Computed values

Within HSE06 ΔSCF on r2SCAN+rVV10 geometries, a C atom (in a molecule with no bond to the surface; bonded to 2 H and 2 C) of intact adsorbed Si(nPr)(OMe)3 on a-SiO2 (4.1 Si-CH3/nm²) (θ = 0.69 nm⁻²) (remark: its lab check passed, but had no case like this; one small patch, and a learned potential made the glass) is found to have an E_B(C 1s) (adsorbate-free surface E_vac = 0, calibrated to one experimental line) of 289.61 eV.
Within rev-vdW-DF2, solid C5H10Si (SMILES C#C[Si](C)(C)C) (molecular crystal, P21, Z = 6 (primitive cell)) (remark: this method missed its lab check on differences between like compounds; this functional's sublimation energies depend on the pseudopotentials) is found to have a ΔE_sub (static, no vibrations) of 53.8 kJ mol⁻¹, a Δ_subH at 298 K of 49.6 kJ mol⁻¹, a rigid-molecule static sublimation energy (in-crystal molecular geometry) of 55.6 kJ mol⁻¹ and a ΔE_intra (crystal conformation → relaxed gas-phase conformation) of -1.8 kJ mol⁻¹.
Within r2SCAN+rVV10, wurtzite GaN with Lu on 8.33% of the cation sites ((0001) film at +1% biaxial strain, one quasi-random Ga44Lu4N48 cell, single domain) (remark: not checked against measurements) is found to have a C11 of 316 GPa, a C12 of 124 GPa, a C13 of 105 GPa, a C33 of 323 GPa and a C44 of 91 GPa.
Within BEEF-vdW on rev-vdW-DF2 geometries, an ordered monolayer of the carboxylic acid C12H24O2 (R-COOH → RCOO* + ½ H2, R = undecyl) on bare (110)-oriented tungsten surface (1-molecule cell, 4.72 molecules/nm²) (remark: this kind of calculation missed its lab check; such changes were mostly too negative) is found to have a coating-induced work function change of -2.04 eV.
Within HSE06 ΔSCF on r2SCAN geometries, amorphous In-Ga-Zn-O (In:Ga:Zn = 2:2:1) (defect-free) (remark: such values missed their lab check; a learned potential made the glass) is found to have a change in the mean binding-energy difference O 1s less Ga 2p (relative to crystalline β-Ga2O3, mean over 8 quenched samples) of -0.31 eV, a change in the mean binding-energy difference O 1s less Ga 2p (relative to crystalline β-Ga2O3, lowest of 8 quenched samples) of -0.42 eV, a change in the mean binding-energy difference O 1s less Ga 2p (relative to crystalline β-Ga2O3, highest of 8 quenched samples) of -0.24 eV, a sample-to-sample variation (1σ) of the shift in the average O 1s minus Ga 2p binding-energy separation for 8 quenched samples of 0.05 eV, a change in the mean binding-energy difference O 1s less In 3d (relative to crystalline In2O3, mean over 8 quenched samples) of 0.06 eV and a change in the mean binding-energy difference O 1s less In 3d (relative to crystalline In2O3, lowest of 8 quenched samples) of -0.02 eV.
an a-InGaZnO4 model prepared by cooling at 3 K/ps (defect-free, melt-quenched sample 3) was studied in HSE06 ΔSCF on r2SCAN geometries (remark: such values missed their lab check; a learned potential made the glass), where its change in the average core-level separation E_b(O 1s) − E_b(In 3d) compared with the In2O3 crystal equals 0.17 eV, its Δ[E_B(O 1s) − E_B(Ga 2p)] (mean binding energies, relative to crystalline β-Ga2O3) equals -0.24 eV and its change in the average core-level separation E_b(O 1s) − E_b(Zn 2p) compared with the ZnO crystal equals -0.24 eV.
Within HSE06 on r2SCAN geometries, a Zn atom (bonded to 4 O; 2.34 Å from the defect) at interstitial H (charge -1; as a hydroxyl; nearest metals Zn at 2.3 Å, Zn at 2.3 Å, Ga at 2.5 Å, Ga at 2.8 Å and In at 3.0 Å) in amorphous In-Ga-Zn-O (In:Ga:Zn = 1:1:2) (remark: such values missed their lab check; a learned potential made the glass; metals trap two of the electrons, and in HSE06 such forms are almost never as stable as charge +1) is found to have a C_Q(⁶⁷Zn) of 28.1 MHz.
sigma-5 (210)[001] symmetric tilt grain boundary in fcc Ir with Th impurity (most stable solute configuration, Γ = 1/0.83 atoms/nm²) was studied in r²SCAN, where its nearest Ir neighbor distance of the Th solute equals 2.93 Å, its QTAIM charge of the Th solute equals 1.86 e and its Voronoi volume of the Th solute equals 18.7 Å³.